Simulation summary

[DFT (PBE)] TiSi2 (space group Fm-3m): magnetization M = 0.1 μB per atom
[r2SCAN meta-GGA] AuVO2 (space group No. 166), FM state: magnetization M = 0.3 μB per atom
[DFT (PBE)] PdCrO2 (space group No. 12), biaxially strained by +3% in the (001) plane: magnetization M = 0.0 μB per atom
[DFT (PBE)] RhCoNi2 (space group No. 12): magnetization M = 0.9 μB per atom
[DFT (PBEsol)] Ru2Co3Au3 (space group No. 99): magnetization M = 0.9 μB per atom
[WC] Fe2Ga (space group Cmmm): magnetization M = 0.0 μB per atom
[DFT-LDA] Mn6RuPdN2 (space group No. 123) (remark: doubtful): magnetization M = 1.0 μB per atom
[DFT (PBE)] KCoF3 (space group No. 123): magnetization M = 0.0 μB per atom
[DFT (PBEsol)] EuO (space group R3m) (remark: not the ground state): magnetization M = 0.0 μB per atom; vs experiment: EuO (Fm-3m): saturation moment per atom 3.4 μB (ground state)
[r2SCAN meta-GGA] Tl5VF9 (space group No. 26): magnetization M = 0.1 μB per atom
[PBE+U] Mn3NiSiO7 (space group P63): magnetization M = 1.2 μB per atom
[DFT (PBEsol)] Ta4OsFe2Ir (space group R-3m), -3.6% uniaxial strain along [0001]: magnetization M = 0.4 μB per atom
[DFT (PBEsol)] Li3Cu4NbO8 (space group No. 12), -2.4% [001] uniaxial strain: magnetization M = 0.1 μB per atom
[r2SCAN meta-GGA] FePt2Ni (space group P4/mmm): magnetization M = 1.3 μB per atom
[DFT (PBEsol)] CrCo2Al (space group No. 225), biaxially strained by +2.4% in the (001) plane: magnetization M = 0.8 μB per atom; vs experiment: unstrained CrCo2Al (Fm-3m): saturation moment per atom 0.388 μB (at 4.2 or 5 K)
[rev-vdW-DF2] H2CoO2 (space group P-3m1), -0.5% biaxial strain in the (0001) plane: magnetization M = 0.6 μB per atom